{"formula": "Hf3BN2", "sg": "Cmcm", "xc": "r²SCAN", "line resistivity at 8 nm linewidth and 300 K (square cross-section, r2SCAN) [μΩ cm]": 28.3}
{"formula": "GaS", "sg": "R3m", "case": "(0001) surface", "xc": "r²SCAN+D4", "surface energy σ [J/m²]": 0.1}
{"formula": "CsTlPb", "sg": "Cm", "xc": "GGA-PBEsol", "B_0 [GPa]": 14}
{"formula": "pyrochlore Mn2In2O7", "xc": "r²SCAN", "remark": "without scattering by spins", "lattice thermal conductivity κ_a at 300 K from r2SCAN BTE calculations [W/mK]": 3.14, "κ_lat,b (300 K, BTE, r2SCAN) [W/mK]": 3.14, "c-axis lattice thermal conductivity at 300 K from the Boltzmann transport equation with r2SCAN [W/mK]": 3.14, "κ_L (avg., isotopically pure, 300 K, r2SCAN-BTE) [W/mK]": 3.15, "phonon thermal conductivity κ_ph in the direction where it is highest, from the Boltzmann equation with r2SCAN at 300 K [W/mK]": 3.14}
{"formula": "Zr5Sn3B", "sg": "P6_3/mcm", "xc": "r²SCAN", "⟨ε_2^inter⟩ (λ = 800–2500 nm)": 23.3, "average 700–1350 nm optical absorption per particle volume for a small spherical nanoparticle in water [μm² per μm³]": 5.3, "average 400–700 nm optical absorption per particle volume for a small spherical nanoparticle in water [μm² per μm³]": 12.5}
{"formula": "Li2SrGeTe4", "sg": "I-42m", "xc": "r²SCAN", "average volume per atom [Å^3/atom]": 31}
{"formula": "TbPdSb2", "sg": "P4/nmm", "xc": "phonons alone in r²SCAN, at 300 K", "r2SCAN electron mean free path at 300 K [nm]": 4.4}
{"formula": "BaLu2Te4", "sg": "Pnma", "xc": "r²SCAN+rVV10", "formation energy [eV/atom]": -1.8}
{"formula": "SnNbO4", "sg": "Cm", "case": "(10-1) surface", "xc": "r²SCAN", "surface energy σ [J/m²]": 0.6}
{"formula": "UTiNb2O10", "sg": "Fddd", "xc": "HSE", "κ_ph(300 K) along a from HSE06 Boltzmann transport calculations [W/mK]": 3.96, "lattice thermal conductivity κ_b at 300 K from HSE06 BTE calculations [W/mK]": 3.52, "lattice part of the thermal conductivity parallel to c at 300 K (Boltzmann transport theory, HSE06 hybrid DFT) [W/mK]": 2.79, "Λ_50 at 300 K (phonon BTE, HSE06) [nm]": 12.5, "orientation-averaged phonon thermal conductivity at 300 K excluding phonon-isotope scattering (BTE with the HSE06 hybrid functional) [W/mK]": 3.43, "τ_4ph⁻¹/τ_tot⁻¹ for heat-carrying phonons at T = 300 K (HSE06, Boltzmann equation) [%]": 9.4}
{"formula": "Pd4Cu", "sg": "I4/mmm", "xc": "r²SCAN", "rms Fermi velocity [10⁵ m/s]": 3.88, "plasma frequency along the a axis [eV]": 6.14, "Drude plasma frequency for E ∥ b [eV]": 6.14, "ω_p,c [eV]": 5.54}
{"formula": "Sc3AgS", "sg": "Pnma", "xc": "linear response in r²SCAN", "dimensionless e-ph coupling constant": 0.32}
{"formula": "CsCu3TiSe4", "sg": "P2_1/m", "xc": "r²SCAN+rVV10", "shear modulus μ [GPa]": 12, "Young's modulus (Y) [GPa]": 32}
{"formula": "BaP2", "sg": "P2_1/c", "xc": "r²SCAN+rVV10", "calculated density [g cm⁻³]": 4.15, "E_compound − E_competing phases [meV per atom]": -4, "E_coh per atom [eV/atom]": 4.13}
{"formula": "Ca2V3O8", "sg": "C2/m", "case": "temperature: 300", "xc": "Boltzmann equation in PET-OMat, on a structure that the potential relaxed and DFT didn't", "phonon ⟨Γ/ω⟩ at 300 K (MLIP, BTE) [%]": 2.91, "relative coherence contribution to the lattice thermal conductivity at 300 K (BTE, machine-learned potential) [%]": 8.33, "τ_4ph⁻¹/τ_tot⁻¹ for heat-carrying phonons at T = 300 K (machine-learned potential, Boltzmann equation) [%]": 5.2, "phonon mean free path at 50% cumulative lattice thermal conductivity at 300 K (BTE, machine-learning potential) [nm]": 33.9}
{"formula": "Sr6N3ClF2", "sg": "P-3m1", "xc": "r²SCAN", "B_0 [GPa]": 58}